[PET-OMat-S (machine-learned potential)] Al2NiSr (R3m): min. optical phonon freq. at Γ (imag. as negative) = 84.43 1/cm
[SevenNet-l3i5 (machine-learned potential)] AuAsO3 (C2/m): min. optical phonon freq. at Γ (imag. as negative) = 76.40 1/cm
[DFT-PBEsol] PdIr2Ti3 (P4/mmm): min. optical phonon freq. at Γ (imag. as negative) = 71.41 1/cm
[DFT-PBEsol] CoAgCu (C2/m): min. optical phonon freq. at Γ (imag. as negative) = 88.68 1/cm
[DFT-PBEsol] VCrRbCl6 (P312): min. optical phonon freq. at Γ (imag. as negative) = 56.96 1/cm
[PET-OMat-S (machine-learned potential)] Y2Co3Ge (P63/mmc): min. optical phonon freq. at Γ (imag. as negative) = 72.87 1/cm
[PET-MAD-S 1.6 (machine-learned potential)] BiInSc4N2 (P-6m2): min. optical phonon freq. at Γ (imag. as negative) = 55.57 1/cm
[EAM (force field)] Al6Cu7 (R-3m): min. optical phonon freq. at Γ (imag. as negative) = 46.73 1/cm
[DFT-PBEsol] Zn2Cd3SeTe4 (Imm2): min. optical phonon freq. at Γ (imag. as negative) = 29.92 1/cm
[PET-OMat-S (machine-learned potential)] GaRhV2 (I4/mmm): min. optical phonon freq. at Γ (imag. as negative) = 141.5 1/cm
[DFT-PBEsol] Bi2CsF7 (Cmmm): min. optical phonon freq. at Γ (imag. as negative) = -31.25 1/cm
[DFT-PBEsol] InRuMg2 (P63/mmc): min. optical phonon freq. at Γ (imag. as negative) = 66.75 1/cm